AuPbSeF (space group P4/nmm) by r2SCAN → volume per atom 20.1 Å3/atom
orthorhombic AgGaTe2 (silver gallium ditelluride) (space group Amm2, No. 38) by SevenNet-l3i5 (machine-learned potential) → formation energy per atom -0.23 eV atom⁻¹ [lab value: AgGaTe2 (I-42d): formation enthalpy -119.6 kJ/mol (298 K, EMF)]